First-principles data

| compound | system | method | remark | result |
|---|---|---|---|---|
| adsorbed IrF4 on Ir(211) | - | optB88-vdW//rev-vdW-DF2 | the same calculation in rev-vdW-DF2 missed its lab check; some starts fell apart, so it may be short-lived | adsorbate binding energy (negative = attractive) -3.38 eV; formation energy (reference species: Ir(s), HF(g), H2(g)) 1.06 eV |
| acetic acid adsorbed on β-Si3N4(0001) with 6.0 F and 6.0 NH per nm² | not dissociated, surface concentration 0.67E14 cm-2 | ωB97M-V//r²SCAN+rVV10 | not checked against measurements | electronic adsorption energy ΔE_ads, exothermic negative -0.67 eV |
| Si-terminated IrSi(011) slab (axes b < a < c) carrying adsorbed CH2NH | - | r²SCAN+rVV10//rev-vdW-DF2 | the same calculation in rev-vdW-DF2 missed its lab check | adsorbate binding energy (negative = attractive) -1.98 eV; formation energy (gas-phase references: CH4, NH3, H2) 0.71 eV |
| ZrCl4 on partially silylated alpha-cristobalite SiO2(101) with 2.4 OSiMe3 and 2.4 OH per nm² | not dissociated, surface concentration 0.61E14 cm-2 | RPBE-D3//r²SCAN+rVV10 | not checked against measurements; distant slab atoms move, so it may depend on the cell's size; one of several forms of this termination | electronic adsorption energy ΔE_ads, exothermic negative -0.60 eV |